First-principles data

amorphous SiO₂ with a surface concentration of 1.4 free –OH sites/nm², etch step (*O)2Si(OH)2 + H2O(g) → (*O)Si(OH)3 + *OH (H2O breaking the Si-O back bond; once the site has reacted with 1 H2O), at the silicon atom originally bound to oxygen at 1.61, 1.62, 1.63 and 1.63 Å, with the 1.63 Å bond being cleaved, 1.45 nm² slab model by transition-state theory on RPBE//r²SCAN+rVV10 (remark: r2SCAN+rVV10 missed its lab check on barriers; a higher saddle may lie on the way; one patch of a glass that a learned potential made; one site of one small amorphous model; the surface is metastable, as it has a lower form) -> common logarithm of the rate in s⁻¹ per empty site for crossing the barrier from the gas at 1 Torr and 25 °C -19.1, common logarithm of the rate in s⁻¹ per empty site for crossing the barrier from the gas at 1 Torr and 250 °C -10.3, common logarithm of the rate in s⁻¹ per empty site for crossing the barrier from the gas at 1 Torr and 600 °C -5.5